First-principles data

[r2SCAN with HSE06 band edges] delafossite ScCuO₂ (space group #166), V_Sc (remark: further charges may be stable): zero-phonon line for electron capture in charge state -2 = 2.70 eV
[r2SCAN+rVV10 with HSE06 band edges] rock-salt SrS (space group Fm-3m), P on S's site: zero-phonon line for electron capture in charge state 0 = 1.83 eV, E_rel (e⁻ capture at q = 0) = 0.48 eV, ⟨ħω⟩ (e⁻ capture, initial q = 0) = 25 meV, lower limit on the Huang–Rhys factor for electron capture by a center of charge 0 = 19.6, classical nonradiative multiphonon (NMP) barrier for electron capture in charge state 0 = 0.94 eV, photoluminescence peak energy for radiative recombination of a conduction-band electron with the defect in charge state 0 = 1.35 eV